Simulation summary

Measurements on FeAsS (P21/c) find a density of 6.1 g/cm³ (arsenopyrite, specific gravity).
Task: estimate the r²SCAN result for FeAsS (iron arsenic sulfide) [P21/c, no. 14].
Answer: density ρ 6.34 g/cm^3, decomposition energy ΔE_d (compound minus competing phases) 5 meV per atom and cohesive energy of the solid 3.86 eV atom⁻¹

Q: What does r²SCAN give for WFeB [Pnma]?
A: The density ρ is 13.25 g/cm^3, the decomposition energy ΔE_d (compound minus competing phases) is 14 meV per atom, the cohesive energy of the solid is 6.58 eV atom⁻¹ and the density of states at the Fermi level is 0.57 per eV per atom.

In experiments on Na4SiO4 (hexagonal), the density is 2.5 g/cm³.
Q: What does r²SCAN give for Na4SiO4 [Cmcm]?
A: The density ρ is 2.68 g/cm^3, the decomposition energy ΔE_d (compound minus competing phases) is 76 meV per atom and the cohesive energy of the solid is 4.46 eV atom⁻¹.

Q: What does r²SCAN give for MnRuGa2 [Fm-3m]?
A: The E_f is -0.3 eV atom⁻¹.

Task: estimate the r²SCAN+rVV10 result for KAg3Te2 [P321, no. 150].
Answer: E_f -0.4 eV atom⁻¹

Task: estimate the r²SCAN+rVV10 result for Fr2ZrCdPo4 [C2].
Answer: net spin moment 0.0 μB/atom

Task: estimate the r²SCAN result for AuSbTe [C2/m, no. 12].
Answer: volume 26 Å³ per atom

Q: What does r²SCAN give for GdNbB4 [P6/mmm, no. 191]?
A: The bulk elastic modulus is 220 GPa.